Compound; Method; Separation work [J/m2]; Shortest interfacial contact distance [angstrom]
tetragonal BaTiO3(100)/tetragonal ZrO2(001) junction; r2SCAN+rVV10; 1.51; 1.92